First-principles data

compound & symmetry & functional & result \\
\hline
Bi2SeS2 & Pnma & r²SCAN & calculated Kane energy at the minimum direct band gap 0.08 eV \\
Ti$_{2}$GeO$_{6}$ & P4$_{2}$/mnm, No. 136 & r²SCAN & magnetic moment 0.00 μ_B/atom \\
Ho3Pd4Ge4 & Immm & r²SCAN & ħω_p (r²SCAN) 3.07 eV; τ$_{Drude}$(300 K) 7.2 fs; temperature coefficient of the phonon-limited resistivity at 300 K 0.352 % per K; ratio of the largest to the smallest principal resistivity 1.87; intrinsic (phonon-limited) resistivity along the easy transport direction at 300 K 50.54 μΩ·cm \\
AsSe$_{2}$ & C2, No. 5 & HSE & calculated minimum direct band gap 1.89 eV; calculated band gap including spin-orbit coupling 1.73 eV \\